free-standing (101) slab of polar orthorhombic (Pca21) HfO2 with 3 cation layers, polar axis ∥ c, adsorbate-free, P+ and P− faces refer to the as-cut slab by one-shot HSE06 on r2SCAN+rVV10 orbitals and geometries (remark: not checked against measurements; the film left that phase as it relaxed, and what it became depends on the search) → excess energy per surface area (mean of both faces, relative to the crystal) 1.576 J/m², energy relative to the bulk monoclinic (P21/c) phase 1265.3 meV per cation
free-standing (001) slab of polar orthorhombic (Pca21) Hf0.5Zr0.5O2 with 6 cation layers, [001] polar axis, alternating Hf/Zr cation planes, OH⁻ adsorption on the positive face and H⁺ adsorption on the negative face, 1 of each per 53 Å² (1×2) cell by r2SCAN+rVV10 (remark: not checked against measurements; includes the effect of the field from its faces' net charge) → excess energy per surface area (mean of both faces, relative to the crystal and free H2O at 0 K) 1.761 J/m², energy relative to the bulk monoclinic (P21/c) phase and free H2O at 0 K 523.8 meV per cation
a free-standing (001) film of 4 cation layers cut from non-polar orthorhombic (Pbcn) ZrO2, indexed on a 5.0 × 5.6 × 5.2 Å cell, bare by r2SCAN on r2SCAN+rVV10 geometries (remark: not checked against measurements; the Pbcn crystal isn't quite a minimum; the film left that phase as it relaxed, and what it became depends on the search) → excess energy per surface area (mean of both faces, relative to the crystal) 1.448 J/m², energy relative to the bulk monoclinic (P21/c) phase 763.8 meV per cation, magnitude of the difference between its faces' vacuum levels 0.00 eV